Within vdW-DF, Mg3CdO4 (space group R-3m) is found to have a theoretical band gap of 2.45 eV.
CrRu3 (space group Pm-3m) (+2.4% uniaxial strain along [001]) was studied in DFT (r2SCAN), where its density of states within about 0.2 eV of the Fermi level equals 1.030 states/eV per atom, its mean Fermi velocity equals 4.499 10⁵ m/s, its energy relative to the unstrained cell equals 6.506 meV/atom and its uniaxial stress, positive in tension equals 6.327 GPa.